Simulation summary

AuInSn in #131; DFT (r2SCAN); shear modulus G 16.9 GPa; Young modulus 47.1 GPa; Poisson's ratio 0.39; volumetric mass density 9.74 g/cm3; bulk modulus 71.5 GPa; universal anisotropy index A^U 0.09
K3NaZn2F9 in P-3m1; DFT (r2SCAN); E_f -2.72 eV/atom
Mg(BF₄)F in #15; DFT (r2SCAN); elastic stiffness constant C11 113 GPa; elastic stiffness constant C12 12.6 GPa; elastic stiffness constant C13 44.8 GPa; elastic stiffness constant C22 29.2 GPa; elastic stiffness constant C23 8.2 GPa; elastic stiffness constant C33 107 GPa
C6H2Cl4InN2S4 in Cmcm; r2SCAN+rVV10; C–H nearest-neighbor distance 1.08 angstrom; shortest C–C distance 1.39 angstrom; N–S nearest-neighbor distance 1.63 angstrom; In–Cl nearest-neighbor distance 2.44 angstrom